formula, symmetry, system, method, result
tetragonal niobium trialuminide, "I4/mmm, #139", "D0₂₂, shear (010)/[100], all other stress components relaxed", DFT (r2SCAN), distance between the Al-Al neighbours that the load stretches most (at 31.5% shear strain) 3.298 Å
tetragonal copper dialuminide, "I4/mcm, #140", "C16 crystal, shear plane (110), shear direction [1-11], cell otherwise free to relax", DFT (r2SCAN), distance between the Al-Al neighbours that the load stretches most (at 17.5% shear strain) 3.436 Å; distance between the Al-Al neighbours that the load stretches most (at 18.4% shear strain) 3.457 Å; distance between the Al-Al neighbours that the load stretches most (at 19.2% shear strain) 3.488 Å; distance between the Al-Al neighbours that the load stretches most (at 21% shear strain) 3.540 Å; distance between the Al-Al neighbours that the load stretches most (at 22.8% shear strain) 3.581 Å; distance between the Al-Al neighbours that the load stretches most (at 24.5% shear strain) 3.618 Å